Calculated properties

TaNb2CN2 [P3m1], neutral Ta-on-Nb antisite (next to 6 N), 24-atom cell by DFT-r2SCAN => N(E) within ~0.4 eV of E_F 0.378 states/eV per atom
hexagonal N3Nb2Ta [No. 187], neutral N vacancy (next to 6 Nb), biaxially strained by +1.5% in the (0001) plane, cell of 24 atoms by DFT-PBEsol => N(E) within ~0.4 eV of E_F 0.339 states/eV per atom
hexagonal N2TaTi [No. 174], substitutional Bi impurity at the Ta site (3-fold site), 16.7% Bi doping by DFT-PBE => N(E) within ~0.4 eV of E_F 0.402 states/eV per atom
AlB2-type MgB2 [P6/mmm], neutral H interstitial, 24-atom cell by DFT-PBE => N(E) within ~0.4 eV of E_F 0.197 states/eV per atom
trigonal Cu2Ru4Ta3Ti3 [No. 164] by DFT-PBE => N(E) within ~0.4 eV of E_F 0.623 states/eV per atom
MoAlB MAB phase [Cmcm], neutral Al vacancy, 30-atom cell by DFT-r2SCAN => N(E) within ~0.4 eV of E_F 0.235 states/eV per atom
W2B [I4/mcm], neutral W vacancy, under -2% of biaxial strain in the (001) plane, 24-atom cell by DFT-r2SCAN => N(E) within ~0.4 eV of E_F 0.438 states/eV per atom
TiSi [Cmmm], W substituting for Ti, 1 in 16 by DFT-PBE => N(E) within ~0.4 eV of E_F 0.609 states/eV per atom